Calculated properties

Calculations on BaDyCuTe3 (space group Cmcm) with r2SCAN+rVV10 yield a B0 of 43 GPa.
With r2SCAN+rVV10, we obtain for 2H-molybdenum diselenide a B0 of 48 GPa. Experiment gives it a bulk modulus of 45.7 GPa.
With r2SCAN+rVV10, we obtain for MoIn4 intermetallic (space group Im-3m) a B0 of 81 GPa.
Calculations on Hg3BeSe4 (space group I-42m) with r2SCAN+rVV10 yield a B0 of 59 GPa.
With r2SCAN+rVV10, we obtain for Ag2CdZn3Ga2S8 (space group P-4) a B0 of 75 GPa.
With r2SCAN+rVV10, we obtain for palladium germanide (Pd8Ge) (space group I4/mmm) a B0 of 194 GPa.
Calculations on Sr3Ga3Al intermetallic (space group C2/m) with r2SCAN+rVV10 yield a B0 of 39 GPa.
Calculations on niobium selenide (Nb2Se) (space group P4/nmm) with r2SCAN+rVV10 yield a B0 of 83 GPa.